Calculated properties

With GW (G0W0 from PBE), we obtain for orthorhombic barium titanium oxide ((001) biaxial strain, ε = -1.6%) a calculated smallest valence-to-conduction band gap at the same k-point of 3.966 eV. Experiment gives unstrained BaTiO3 (P4mm) a smallest direct gap of 3.05 eV (298 K, optical absorption). With PBE, we obtain for Pb8SSe4Te3 (space group P3m1) a m$_h$* (harmonic average over directions) of 0.927 mₑ. Calculations on Y3CF5 (space group P-62m) with GW (G0W0 from PBE) yield a calculated electronic band gap of 2.29 eV. With MEAM (force field), we obtain for tetragonal PtCu (space group P4/mmm, tetragonal) (at p = 3 GPa) a V/N of 13.3 Å3/atom. With PBEsol, we obtain for orthorhombic HfTi$_3$Si$_8$ (space group Amm2, orthorhombic) a ΔE$_f$ of -0.66 eV atom⁻¹. Calculations on orthorhombic MgCdZn$_2$O$_4$ (space group Ima2, orthorhombic) with PBEsol+D3 yield a V/N of 13.3 Å3/atom. Calculations on MgAl2CGe (space group P3m1) (at 3 GPa) with PBE yield a mean density of states in a window of roughly ±0.2 eV centred on E$_F$ of 0.191 states/eV per atom. Calculations on AlB7N8 (space group Pmm2) with PBE+D3(BJ) yield an average electron effective mass of 0.65 mₑ.